{"formula": "monoclinic Au₈Ag₃", "sg": "C2/m", "xc": "hybrid DFT (HSE06)", "remark": "doubtful: it includes the strain energy of another functional's geometry", "E_f [eV/atom]": 0.0}
{"formula": "H2Ca2O3", "sg": "P-3m1", "xc": "rev-vdW-DF2", "E_f [eV/atom]": -2.3}
{"formula": "cubic BaTiS₃", "sg": "Pm3̄m", "xc": "DFT (r2SCAN)", "E_f [eV/atom]": -1.9}
{"formula": "orthorhombic InAlBi₂", "sg": "Amm2", "xc": "DFT (r2SCAN)", "remark": "doubtful: it includes the strain energy of another functional's geometry", "E_f [eV/atom]": 0.0}
{"formula": "tetragonal In₃BiTe₂", "sg": "I4/mmm", "xc": "LAK", "E_f [eV/atom]": -0.2}
{"formula": "monoclinic NiAgIn₂", "sg": "P2₁/m", "xc": "DFT (LDA)", "remark": "doubtful: it includes the strain energy of another functional's geometry", "E_f [eV/atom]": 0.0}
{"formula": "AuIn2SnBi", "sg": "P3m1", "xc": "hybrid DFT (HSE06)", "remark": "doubtful: it includes the strain energy of another functional's geometry", "E_f [eV/atom]": 0.0}
{"formula": "tetragonal Cu₃PS₄", "sg": "I4̄2m", "xc": "optB88-vdW", "remark": "doubtful: it includes the strain energy of another functional's geometry", "E_f [eV/atom]": -0.4}
{"formula": "rhombohedral Cu₃NbS₃Se", "sg": "R3m", "xc": "LAK", "remark": "doubtful: it includes the strain energy of another functional's geometry", "E_f [eV/atom]": -0.8}
{"formula": "hexagonal MoIrSi", "sg": "P6̄2m", "xc": "OFR2", "E_f [eV/atom]": -0.4}
{"formula": "monoclinic Sn₂S₂SeTe", "sg": "P2₁/m", "xc": "BEEF-vdW", "remark": "doubtful: it includes the strain energy of another functional's geometry", "E_f [eV/atom]": -0.3}
{"formula": "hexagonal Mo₃Se₂Te₄", "sg": "P6̄m2", "xc": "DFT (LDA)", "remark": "doubtful: it includes the strain energy of another functional's geometry", "E_f [eV/atom]": -0.4}
{"formula": "monoclinic CaTiCl₅", "sg": "C2/c", "xc": "DFT (r2SCAN)", "E_f [eV/atom]": -2.2}
{"formula": "rhombohedral GeAs₂Te₄", "sg": "R3m", "case": "R3m-ordered, unlike-pair fraction 30%", "xc": "vdW-DF2", "remark": "doubtful: it includes the strain energy of another functional's geometry", "E_f [eV/atom]": 0.2}
{"formula": "orthorhombic RbFeAlF₆", "sg": "Imma", "xc": "PBE+U", "E_f [eV/atom]": -3.3}
{"formula": "rhombohedral Ag₂InBiI₆", "sg": "R3", "xc": "mBEEF", "remark": "doubtful: it includes the strain energy of another functional's geometry", "E_f [eV/atom]": -0.5}
{"formula": "tetragonal CaTiIrAl", "sg": "P4̄2m", "xc": "DFT-PBEsol", "E_f [eV/atom]": -0.3}
{"formula": "trigonal Zn₃Hg₅Se₄Te₄", "sg": "P3m1", "case": "Cm-ordered, unlike-pair fraction 50%", "xc": "DFT (r2SCAN)", "E_f [eV/atom]": -0.4}
{"formula": "orthorhombic TaNbN₂", "sg": "Pmma", "xc": "PET-OMAD-S (machine-learned potential)", "E_f [eV/atom]": -1.3}
{"formula": "CuPbF6", "sg": "P-3", "xc": "DFT (r2SCAN)", "E_f [eV/atom]": -1.9}
{"formula": "orthorhombic TaTiMo₅Pd", "sg": "Immm", "xc": "optB88-vdW", "remark": "doubtful: it includes the strain energy of another functional's geometry", "E_f [eV/atom]": 0.0}
{"formula": "monoclinic Ga₅N₃As₂", "sg": "C2", "xc": "DFT-PBEsol", "E_f [eV/atom]": -0.3}
{"formula": "Ca6CTeCl6", "sg": "P4/mmm", "xc": "r2SCAN+rVV10", "E_f [eV/atom]": -2.0}
{"formula": "rhombohedral TaTi₃O₈", "sg": "R3̄", "xc": "DFT-PBEsol", "E_f [eV/atom]": -2.9}
{"formula": "monoclinic GaInO₃", "sg": "P2/m", "xc": "GAM", "E_f [eV/atom]": -1.4}
{"formula": "rhombohedral Mg₄Hg₃Se₃Te₄", "sg": "R3m", "xc": "PET-OMAD-S (machine-learned potential)", "E_f [eV/atom]": -0.6}
{"formula": "cubic Nb₆GaPb", "sg": "Pm3̄", "xc": "DFT-PBEsol", "E_f [eV/atom]": -0.1}
{"formula": "triclinic Mg₂Cd₂ZnS₅", "sg": "P1", "case": "P1-ordered, unlike-pair fraction 50%", "xc": "DFT (r2SCAN)", "E_f [eV/atom]": -1.2}
{"formula": "TaW5Cr", "sg": "Fmm2", "xc": "hybrid DFT (HSE06)", "E_f [eV/atom]": 0.2}
{"formula": "cubic WCu₇", "sg": "Fm3̄m", "xc": "DFT-PBEsol", "E_f [eV/atom]": 0.3}
{"formula": "monoclinic Nb₂Sn₃Se₁₀", "sg": "C2/m", "xc": "mBEEF", "remark": "doubtful: it includes the strain energy of another functional's geometry", "E_f [eV/atom]": -0.5}
{"formula": "tetragonal BaAgPSe₄", "sg": "I4̄", "xc": "DFT (r2SCAN)", "remark": "doubtful: it relaxed to a cell whose proportions differ from the given one's by over 8%", "E_f [eV/atom]": -0.8}